| compound | system | method | remark | stable charge q for EF at the VBM of monoclinic HfO2 [e] | defect charge state favoured when the Fermi level sits at the conduction-band minimum of m-HfO2 [e] |
|---|---|---|---|---|---|
| an O vacancy near the interface of monoclinic HfO2(001) on amorphous SiO2 | 0.6 Å into the amorphous SiO2 from interface 1 | r2SCAN | one site in one model; shallow levels aren't counted | 2 | 0.00 |